With HSE06, we obtain for hydrogen interstitial defect in a-In-Si-O, In/Si = 5/1 (Fermi level at the conduction band minimum, against ½H2) (remark: a learned potential made the glass; not checked against measurements) a standard deviation over samples of the formation energy at the most stable site (charge +1) of 0.15 eV and a standard deviation over samples of the formation energy at the most stable site (charge -1, counting only the hydride at -1) of 0.34 eV. Calculations on the reaction Cu(hfac)2(g) + [Al(N(CH3)2)3]2(g) + 13/2 H2(g) → CuAl(s) + Al(N(CH3)2)2(hfac)(g) + 4 CH3NCH2(g) + CH3CCH(g) + C2H4(g) + 2 H2O(g) + 6 HF(g) (hfac: hexafluoroacetylacetonate) with RPBE//rev-vdW-DF2 (remark: this method missed its lab check, putting depositions too far uphill) yield an electronic reaction energy of -1.40 eV, a reaction free energy with each gas at 1 bar (200 °C) of -7.12 eV, a reaction free energy with each gas at 1 bar (300 °C) of -8.38 eV and a reaction free energy with each gas at 1 bar (400 °C) of -9.62 eV. With PBEsol, we obtain for ruthenium at the coincidence-lattice interface of iridium (111) with the aluminum-terminated (0001) face of α-phase Al2O3 (one solute atom per 0.77 nm², matched at 3:1 surface cells, rotated by 30°, Al2O3 strained by -1.1% and -1.1%) (remark: the same calculation in r2SCAN missed its lab check; an idealized interface, with no sites tried inside the Al2O3; the cell's two interfaces act on each other across the thin layer) a Rice-Wang change in the work of separation per solute atom (negative if embrittling) (solute on the Ir fracture surface) of 0.03 eV. Calculations on a slab model of the tetragonal Hf0.5Zr0.5O2 (112) surface (P42/nmc, free-standing, 8 cation layers) (indexed on a 3.6 × 3.6 × 5.2 Å cell, Hf and Zr in alternate planes, with 1 × (O replaced by 2 Cl) on each face per 37 Å² cell) with r2SCAN+rVV10 (remark: not checked against measurements; it may have no barrier to the lower form; only metastable) yield a surface stress along the cell's 5.06 Å edge (positive if tensile) of -1.96 N/m, a surface stress perpendicular to the cell's 5.06 Å edge (positive if tensile) of 2.07 N/m and a magnitude of the shear surface stress along the cell's 5.06 Å edge of 0.95 N/m. With r2SCAN with a full core hole, we obtain for an O atom (neighbours Ga at 1.82 Å (which has 4 O), Zn at 1.99 Å (5 O), Zn at 2.04 Å (6 O), Ga at 2.29 Å (5 O)) in amorphous gallium zinc oxide with an atomic Ga:Zn ratio of 5:1 (defect-free, quenched sample 3, 1 eV broadening, energy scale calibrated to ZnO's measured peak) (remark: such values missed their lab check; a learned potential made the glass) an onset of the O K-edge absorption (where the cross-section reaches 0.25 Mb) of 532.12 eV, a centroid of the O K-edge absorption (over 528 to 548 eV) of 538.83 eV, a peak energy of the O K-edge absorption (1st of 2 peaks) of 534.7 eV and a peak energy of the O K-edge absorption (2nd of 2 peaks) of 541.1 eV. With HSE06 ΔSCF on r2SCAN geometries, we obtain for an O atom (neighbours In at 2.01 Å (which has 6 O), In at 2.10 Å (6 O), In at 2.11 Å (6 O)) in amorphous mixed oxide of indium, gallium and zinc in the atomic proportions 10:1:1 (defect-free, quenched sample 7) (remark: not checked against measurements; a learned potential made the glass) a core-level O 1s binding-energy shift (relative to its element's mean in the defect-free film) of -0.84 eV. With r2SCAN+rVV10, we obtain for the removal of one surface atom as InCl3(g) on initially bare InP(110), after adsorbing 2.7 Cl per nm² (1.47 nm² cell) (remark: not checked against measurements; a rebuilt layer, which a real surface needn't reach; an upper bound) a removal energy (at the easiest site found, with any ligands taken from the surface) of 5.30 eV. With r2SCAN+rVV10 with HSE06 band edges, we obtain for a chlorine interstitial defect in ordered Mg0.5Zn0.5Se in No. 115 (an ordered alloy) (remark: a lower state may be missing; a further charge may be stable; the guest may have taken a host atom's site) a highest stable charge of 1 e.